Calculated properties

With r2SCAN+rVV10, we obtain for an isolated slab with 6 metal-atom layers built from bulk P42/nmc HfO$_{2}$ in the (101) orientation (indexed on a 3.6 × 3.6 × 5.2 Å cell, with 2 H2O taken up on each face, doped with 1 Al for Hf and 1 interstitial H per 45 Å² cell, dopants in the outermost cation layer at the face with the lower vacuum level before doping) (remark: not checked against measurements; the doped film is only metastable) a solution energy (taking up corundum and H2O and giving off monoclinic HfO2) of -0.562 eV per Al.
Calculations on polar orthorhombic (Pca21) Hf$_{0.5}$Zr$_{0.5}$O$_{2}$ with Be on 3.12% of the cation sites and compensating vacancies on 1.56% of the O sites (-2% biaxially strained (111) film, disorder represented by a single Zr$_{16}$Hf$_{15}$BeO$_{63}$ SQS, concerted polarization flip along the tetragonal pathway) with LDA (remark: not checked against measurements; the tetragonal structure is distorted) yield a switching barrier of 34.8 meV per formula unit, an energy of the reversed state relative to the start, with the dopants left in place of 17.1 meV per formula unit and a spontaneous polarization (half the charge switched along c) of 47.3 μC/cm².
With ωB97M-V//ωB97X-D3(BJ), we obtain for the gas-phase dissociative ionization e⁻ + Pt(vtms)(CO)2 → Pt(vtms)(CO) + CO⁺ + 2 e⁻ (vtms: vinyltrimethylsilane) (remark: not checked against measurements) a thermochemical threshold energy at 0 K of 15.52 eV.
Calculations on inward diffusion of S at the Si/Ti-terminated TiSi(210) surface (axes b < c < a, 1.0 S atoms/nm², from its most stable site on the surface to that up to 2.15 Å deep) with rev-vdW-DF2 + harmonic transition-state theory (remark: not checked against measurements; the saddle leads to a state with a displaced host atom) yield a log10 of the rate constant in s⁻¹ (200 °C) of -27.8, a log10 of the rate constant in s⁻¹ (300 °C) of -20.8 and a log10 of the rate constant in s⁻¹ (400 °C) of -15.9.